Computed values

Rb3IrO2 (Pnnm, orthorhombic) was studied in r²SCAN+rVV10, where its volume per atom equals 24.7 Å³/atom.
Within r2SCAN, Rb2ZrSi2O7 (P21/m, monoclinic) is found to have an energy separation between the two highest valence bands of 0.01 eV.
Within r2SCAN, Ti8NiPd3 (P4/mmm, tetragonal) is found to have a colour parameter L* of 82, a CIE 1976 a* coordinate of -1, a b* coordinate in CIELAB colour space of 4 and a CIELAB chroma C* of 4.
La6Rh2IrPt (R3) was studied in r2SCAN, where its optical dielectric constant (real part, 633 nm) equals 1.2 and its imaginary part of the dielectric constant at a wavelength of 633 nm equals 14.
Tl3Sm2TbS6 (C2/m) was studied in r²SCAN+rVV10, where its energy separation between the two highest valence bands equals 1.06 eV.
cesium titanium bromide (Fm-3m, cubic) was studied in r²SCAN+rVV10, where its average QTAIM atomic volume of Cs equals 36.1 Å3, its average QTAIM atomic volume of Ti equals 9.1 Å3 and its average QTAIM atomic volume of Br equals 36.2 Å3.
Na10O3Cl4 (I4/mmm, tetragonal) was studied in r2SCAN, where its mean Bader charge on sodium atoms equals 0.85 e, its mean Bader charge on oxygen atoms equals -1.61 e and its mean Bader charge on chlorine atoms equals -0.93 e.
Within r2SCAN, Ag2NiO3 (P-3m1) is found to have a Curie temperature TC of 432 K, a TMF of 544 K, a ΘCW of -185 K and a magnon bandwidth W of 710 meV.